Calculated properties

With DFT-HSE06, we obtain for t-HfO₂:Sm (P42/nmc) with 12.5% Sm on the cation sublattice and 3.12% charge-compensating V_O on the O sublattice (zero pressure, one Hf₂₈Sm₄O₆₂ SQS) (remark: not checked against measurements; the tetragonal cell is distorted, and is tetragonal only on average; nearer to cubic than to tetragonal) a shortest edge of the pseudocubic cell of 5.127 Å, a middle edge of the pseudocubic cell of 5.145 Å and a longest edge of the pseudocubic cell of 5.147 Å.
With DFT (LDA), we obtain for tetragonal (P42/nmc) ZrO2 with La on 6.25% of the cation sites and Nb on 6.25% of the cation sites (clamped to the polar phase's (001) plane at -2% biaxial strain, in its own lowest orientation, one quasi-random Zr28La2Nb2O64 cell) (remark: not checked against measurements) a shortest edge of the pseudocubic cell of 4.951 Å, a middle edge of the pseudocubic cell of 5.126 Å and a longest edge of the pseudocubic cell of 5.142 Å.
With DFT-PBEsol, we obtain for P42/nmc tetragonal Hf₀.₂₅Zr₀.₇₅O₂ containing 6.25% germanium on the metal sites (zero pressure, one Zr₂₃Hf₇Ge₂O₆₄ SQS) (remark: not checked against measurements) a shortest edge of the pseudocubic cell of 5.052 Å, a middle edge of the pseudocubic cell of 5.059 Å and a longest edge of the pseudocubic cell of 5.179 Å.
Calculations on t-Hf₀.₅Zr₀.₅O₂:Mn (P42/nmc) with 9.38% Mn on the cation sublattice and 4.69% charge-compensating V_O on the O sublattice (zero pressure, one Zr₁₅Hf₁₄Mn₃O₆₁ SQS) with r2SCAN+rVV10 (remark: not checked against measurements; the tetragonal cell is distorted, and is tetragonal only on average; an electronic state is unsure) yield a shortest edge of the pseudocubic cell of 5.096 Å, a middle edge of the pseudocubic cell of 5.096 Å and a longest edge of the pseudocubic cell of 5.104 Å.
With r2SCAN+rVV10, we obtain for antipolar Pbca-ZrO₂ with 6.25% of the host cations replaced by germanium (zero pressure, one Zr₃₀Ge₂O₆₄ SQS) (remark: not checked against measurements) a shortest edge of the pseudocubic cell of 5.025 Å, a middle edge of the pseudocubic cell of 5.067 Å and a longest edge of the pseudocubic cell of 5.228 Å.
With r2SCAN+rVV10, we obtain for polar orthorhombic Hf₀.₅Zr₀.₅O₂ (space group Pca2₁) (εxx = εyy = +1% referred to the polar phase's (111) plane, this phase's own lowest-energy orientation, one SQS realization, Hf₁₆Zr₁₆O₆₄) (remark: not checked against measurements) a shortest edge of the pseudocubic cell of 5.061 Å, a middle edge of the pseudocubic cell of 5.080 Å and a longest edge of the pseudocubic cell of 5.274 Å.
With DFT-HSE06, we obtain for monoclinic (P21/c) Hf0.5Zr0.5O2 with In on 18.8% of the cation sites and compensating vacancies on 4.69% of the O sites (stress-free, one quasi-random Hf13Zr13In6O61 cell) (remark: not checked against measurements) a shortest edge of the pseudocubic cell of 5.179 Å, a middle edge of the pseudocubic cell of 5.179 Å and a longest edge of the pseudocubic cell of 5.325 Å.
With DFT-PBEsol, we obtain for monoclinic HfO₂ of space group P21/c with a cation-site Zr fraction of 25%, dopants filling adjacent cation planes in sequence normal to the polar phase's b axis (fully relaxed Hf₂₄Zr₈O₆₄ supercell) a shortest edge of the pseudocubic cell of 5.107 Å, a middle edge of the pseudocubic cell of 5.182 Å and a longest edge of the pseudocubic cell of 5.280 Å.
Calculations on monoclinic (P21/c) Hf0.5Zr0.5O2 with La on 12.5% of the cation sites and compensating vacancies on 3.12% of the O sites (clamped to the polar phase's (001) plane at +2% biaxial strain, in its own lowest orientation, one quasi-random Hf14Zr14La4O62 cell) with r2SCAN+rVV10 (remark: not checked against measurements) yield a shortest edge of the pseudocubic cell of 5.200 Å, a middle edge of the pseudocubic cell of 5.214 Å and a longest edge of the pseudocubic cell of 5.393 Å.
Calculations on antipolar Pbca-ZrO₂ with 3.12% of the host cations replaced by calcium and 1.56% of the oxygen sites left vacant to compensate (εxx = εyy = 0% referred to the polar phase's (001) plane, this phase's own lowest-energy orientation, one SQS realization, Zr₃₁CaO₆₃) with DFT-PBEsol (remark: not checked against measurements) yield a shortest edge of the pseudocubic cell of 5.055 Å, a middle edge of the pseudocubic cell of 5.081 Å and a longest edge of the pseudocubic cell of 5.259 Å.
With r2SCAN+rVV10, we obtain for antipolar Pbca-ZrO₂ with 6.25% of the host cations replaced by yttrium and 1.56% of the oxygen sites left vacant to compensate (εxx = εyy = +2% referred to the polar phase's (111) plane, this phase's own lowest-energy orientation, one SQS realization, Zr₃₀Y₂O₆₃) (remark: not checked against measurements) a shortest edge of the pseudocubic cell of 5.100 Å, a middle edge of the pseudocubic cell of 5.151 Å and a longest edge of the pseudocubic cell of 5.307 Å.
Calculations on t-Hf₀.₅Zr₀.₅O₂:Ho (P42/nmc) with 6.25% Ho on the cation sublattice and 1.56% charge-compensating V_O on the O sublattice (zero pressure, one Hf₁₅Zr₁₅Ho₂O₆₃ SQS) with r2SCAN+rVV10 (remark: not checked against measurements) yield a shortest edge of the pseudocubic cell of 5.080 Å, a middle edge of the pseudocubic cell of 5.089 Å and a longest edge of the pseudocubic cell of 5.166 Å.
Calculations on antipolar orthorhombic (Pbca) HfO2 with Sr on 3.12% of the cation sites and compensating vacancies on 1.56% of the O sites (clamped to the polar phase's (111) plane at -1% biaxial strain, in its own lowest orientation, one quasi-random Hf31SrO63 cell) with DFT-r2SCAN (remark: not checked against measurements) yield a shortest edge of the pseudocubic cell of 5.005 Å, a middle edge of the pseudocubic cell of 5.071 Å and a longest edge of the pseudocubic cell of 5.230 Å.
Calculations on Ge-doped monoclinic ZrO₂ (P21/c) with 6.25% of cation sites substituted (εxx = εyy = +2% referred to the polar phase's (111) plane, this phase's own lowest-energy orientation, one SQS realization, Zr₃₀Ge₂O₆₄) with r2SCAN+rVV10 (remark: not checked against measurements) yield a shortest edge of the pseudocubic cell of 4.968 Å, a middle edge of the pseudocubic cell of 5.158 Å and a longest edge of the pseudocubic cell of 5.305 Å.
With DFT (LDA), we obtain for P42/nmc-phase HfO₂ (tetragonal) (on a (001) polar-phase template at +1% epitaxial strain, each phase in its own minimum-energy orientation) (remark: not checked against measurements) a shortest edge of the pseudocubic cell of 4.977 Å, a middle edge of the pseudocubic cell of 5.027 Å and a longest edge of the pseudocubic cell of 5.234 Å.
Calculations on P42/nmc tetragonal HfO₂ containing 6.25% cerium on the metal sites (εxx = εyy = -2% referred to the polar phase's (001) plane, this phase's own lowest-energy orientation, one SQS realization, Hf₃₀Ce₂O₆₄) with r2SCAN+rVV10 (remark: not checked against measurements) yield a shortest edge of the pseudocubic cell of 4.945 Å, a middle edge of the pseudocubic cell of 5.147 Å and a longest edge of the pseudocubic cell of 5.212 Å.
With DFT (LDA), we obtain for t-ZrO₂:Sr (P42/nmc) with 3.12% Sr on the cation sublattice and 1.56% charge-compensating V_O on the O sublattice (εxx = εyy = +1% referred to the polar phase's (111) plane, this phase's own lowest-energy orientation, one SQS realization, Zr₃₁SrO₆₃) (remark: not checked against measurements) a shortest edge of the pseudocubic cell of 5.069 Å, a middle edge of the pseudocubic cell of 5.073 Å and a longest edge of the pseudocubic cell of 5.150 Å.
With DFT-r2SCAN, we obtain for antipolar o-ZrO₂ (Pbca) with 6.25% of cation sites occupied by Y and 6.25% by Ta (εxx = εyy = -2% referred to the polar phase's (001) plane, this phase's own lowest-energy orientation, one SQS realization, Zr₂₈Y₂Ta₂O₆₄) (remark: not checked against measurements) a shortest edge of the pseudocubic cell of 4.978 Å, a middle edge of the pseudocubic cell of 5.184 Å and a longest edge of the pseudocubic cell of 5.277 Å.
Calculations on non-polar orthorhombic (Pbcn) HfO2 with Y on 3.12% of the cation sites and F on 1.56% of the anion sites (stress-free, one quasi-random Hf31YO63F cell) with DFT-r2SCAN (remark: not checked against measurements) yield a shortest edge of the pseudocubic cell of 4.917 Å, a middle edge of the pseudocubic cell of 5.233 Å and a longest edge of the pseudocubic cell of 5.743 Å.
With r2SCAN+rVV10, we obtain for antipolar Pbca-ZrO₂ with 3.12% of the host cations replaced by titanium (zero pressure, one Zr₃₁TiO₆₄ SQS) (remark: not checked against measurements) a shortest edge of the pseudocubic cell of 5.021 Å, a middle edge of the pseudocubic cell of 5.075 Å and a longest edge of the pseudocubic cell of 5.251 Å.
With DFT-PBEsol, we obtain for the tetragonal P42/nmc phase of ZrO₂ with 6.25% Ce on cation sites, the dopants filling neighbouring cation planes one after another, planes normal to the polar phase's c axis (fully relaxed Zr₃₀Ce₂O₆₄ supercell) a shortest edge of the pseudocubic cell of 5.090 Å, a middle edge of the pseudocubic cell of 5.092 Å and a longest edge of the pseudocubic cell of 5.192 Å.
Calculations on antipolar orthorhombic (Pbca) ZrO2 with Si on 9.38% of the cation sites (stress-free, one quasi-random Zr29Si3O64 cell) with DFT-PBEsol (remark: not checked against measurements) yield a shortest edge of the pseudocubic cell of 4.997 Å, a middle edge of the pseudocubic cell of 5.078 Å and a longest edge of the pseudocubic cell of 5.191 Å.
Calculations on tetragonal (P42/nmc) Hf0.5Zr0.5O2 with Ga on 18.8% of the cation sites and compensating vacancies on 4.69% of the O sites (stress-free, one quasi-random Hf13Zr13Ga6O61 cell) with r2SCAN+rVV10 (remark: not checked against measurements; the tetragonal cell is distorted, and is tetragonal only on average) yield a shortest edge of the pseudocubic cell of 5.029 Å, a middle edge of the pseudocubic cell of 5.070 Å and a longest edge of the pseudocubic cell of 5.169 Å.
Calculations on Mg-doped monoclinic Hf₀.₅Zr₀.₅O₂ (P21/c) with Mg on 9.38% of cation sites and charge-compensating vacancies on 4.69% of O sites (zero pressure, one Zr₁₅Hf₁₄Mg₃O₆₁ SQS) with DFT-r2SCAN (remark: not checked against measurements) yield a shortest edge of the pseudocubic cell of 5.146 Å, a middle edge of the pseudocubic cell of 5.155 Å and a longest edge of the pseudocubic cell of 5.301 Å.